First-principles data

RPBE//rev-vdW-DF2 run on CHCHC(O)CHCCHC* + O* → CCHC(O)CHCCHC* + OH* step on the (0001) surface of Ru (remark: not checked against measurements) finished: reaction energy at infinite separation of the adsorbed species = 0.33 eV